GW (G0W0@HSE06) gives CsH (space group Pm-3m, #221) a calculated electronic band gap of 5.1 eV. When CsH (Fm-3m) is measured, the band gap is 4.4 eV (at zero pressure).